Simulation summary

| Crystal | System | Theory | Remark | Result |
|---|---|---|---|---|
| amorphous 1:1:4 indium-gallium-zinc oxide | O atom (bonded to 1 Ga and 3 Zn; 2.84 Å from the defect) at an O vacancy with one H 2.1 Å away (charge -1; as H on metal; the missing O was bonded to 1 Ga and 2 Zn; the metals nearest to the vacant site are Ga at 1.5 Å, Zn at 1.6 Å, Zn at 1.9 Å, Ga at 3.3 Å and Zn at 3.4 Å) | LAK on r²SCAN geometries | such values missed their lab check; a learned potential made the glass; it may ionize in a larger cell; metals trap two of the electrons, and in HSE06 such forms are almost never as stable as charge +1 | NQCC C_Q for ¹⁷O 1.74 MHz |
| amorphous oxide of In and Ga in the atomic ratio 1:2 | O atom (bonded to 3 In and 1 Ga; 3.28 Å from the defect) at an O vacancy (charge 0; the missing O was bonded to 1 In and 2 Ga; nearest metals Ga at 1.5 Å, In at 1.9 Å, Ga at 2.4 Å, In at 3.2 Å and Ga at 3.6 Å) | LAK on r²SCAN geometries | such values missed their lab check; a learned potential made the glass | NQCC C_Q for ¹⁷O 2.72 MHz |
| amorphous oxide of Ga and Zn in the atomic ratio 1:5 | O atom (bonded to 4 Zn; 3.34 Å from the defect) at an O vacancy holding two H (charge 0; as two H on metals; the missing O was bonded to 4 Zn; nearest metals Zn at 1.6 Å, Zn at 2.1 Å, Zn at 2.1 Å, Zn at 2.7 Å and Zn at 3.5 Å) | r2SCAN | such values missed their lab check; a learned potential made the glass; includes a lasting rearrangement of the glass | NQCC C_Q for ¹⁷O -1.81 MHz; EFG asymmetry parameter η 0.67 |
| amorphous oxide of Ga and Zn in the atomic ratio 1:2 | O atom (bonded to 3 Zn at 1.90 to 1.93 Å), quenched sample no. 7, free of defects | LAK on r²SCAN geometries | such values missed their lab check; a learned potential made the glass | NQCC C_Q for ¹⁷O 4.03 MHz |
| amorphous 3:2:1 indium-gallium-zinc oxide | O atom (bonded to 1 In, 1 Ga and 2 Zn; to 1 Ga and 2 Zn without the defect; 3.76 Å from the defect) at an O vacancy holding one H (charge -1; as H on metal; the missing O was bonded to 1 In, 1 Ga and 2 Zn; nearest metals Ga at 1.8 Å, Zn at 1.8 Å, In at 2.4 Å, Zn at 2.4 Å and Ga at 2.6 Å) | HSE06 on r²SCAN geometries | such values missed their lab check; a learned potential made the glass; it may ionize in a larger cell; metals trap two of the electrons, and in HSE06 such forms are almost never as stable as charge +1 | NQCC C_Q for ¹⁷O 4.15 MHz |
| amorphous In-Ga oxide (In:Ga = 1:5) | O atom (bonded to 1 In and 2 Ga; 3.04 Å from the defect) at interstitial H (charge -1; as a hydroxyl; nearest metals Ga at 2.4 Å, Ga at 2.7 Å, In at 2.7 Å, Ga at 2.8 Å and In at 3.2 Å) | HSE06 on r²SCAN geometries | such values missed their lab check; a learned potential made the glass; it may ionize in a larger cell; metals trap two of the electrons, and in HSE06 such forms are almost never as stable as charge +1; the sign means little, as η is near 1 | NQCC C_Q for ¹⁷O 4.61 MHz |
| amorphous oxide of In and Ga in the atomic ratio 3:1 | O atom (bonded to 2 In and 1 Ga at 1.82 to 2.25 Å), quenched sample no. 7, free of defects | LAK on r²SCAN geometries | such values missed their lab check; a learned potential made the glass | NQCC C_Q for ¹⁷O 4.76 MHz |
| amorphous In-Ga-Zn oxide (In:Ga:Zn = 4:1:1) | O atom (bonded to 3 In and 1 Zn; 3.67 Å from the defect) at an O vacancy with one H 4.2 Å away (charge -1; as H on metal; the missing O was bonded to 1 In and 2 Ga; the metals nearest to the vacant site are Zn at 1.7 Å, In at 1.8 Å, In at 2.3 Å, In at 2.4 Å and Ga at 3.5 Å) | r2SCAN | such values missed their lab check; a learned potential made the glass; metals trap two of the electrons, and in HSE06 such forms are almost never as stable as charge +1 | NQCC C_Q for ¹⁷O 2.12 MHz; EFG asymmetry parameter η 0.36 |